First-principles data

According to HSE12s+SOC, PtScLaSi$_{2}$ [I-4m2] has a density of states N(E) averaged over approximately E$_{F}$ ± 0.2 eV of 0.227 states/eV per atom.